Calculated properties

cobalt monotelluride (P63/mmc, hexagonal), Co-site Fe, 12.5% Fe doping; DFT (PBE) (remark: doubtful: the average over energy may be far from the value at the Fermi level itself, and can even change the other way); density of states within about 0.4 eV of the Fermi level 0.872 states/eV per atom
PdNiSi2 (Pmc21, orthorhombic), neutral O interstitial, 32-atom supercell; DFT-LDA; density of states within about 0.4 eV of the Fermi level 0.289 states/eV per atom
Si7C (P-4m2, tetragonal), C-site B, 1 out of 4; DFT (PBE); density of states within about 0.4 eV of the Fermi level 0.125 states/eV per atom
ordered Hf0.5Zr0.5MoSi (Pmc21, orthorhombic), neutral O interstitial, 24-atom supercell; vdW-DF-cx; density of states within about 0.4 eV of the Fermi level 0.459 states/eV per atom
Fe3Co4Ni5 (Pmm2, orthorhombic), Co-site Au (site 1 of 4), 25% Au doping; DFT (PBEsol); density of states within about 0.4 eV of the Fermi level 0.848 states/eV per atom; spin polarisation near the Fermi level -51.88 %; net spin moment of the cell 16 μB; largest spin moment on one atom 2.874 μB
IrO2 (Cmmm), under +1% of biaxial strain in the (110) plane; r2SCAN meta-GGA; density of states within about 0.4 eV of the Fermi level 0.471 states/eV per atom
rutile VO2 (P42/mnm), neutral O vacancy, 24-atom cell; DFT (PBEsol); density of states within about 0.4 eV of the Fermi level 0.570 states/eV per atom; spin polarisation near the Fermi level 48.78 %; net spin moment of the cell 8.022 μB; largest spin moment on one atom 0.954 μB
ThIr2Si2 (P4/nmm, tetragonal); DFT (PBEsol); density of states within about 0.4 eV of the Fermi level 0.513 states/eV per atom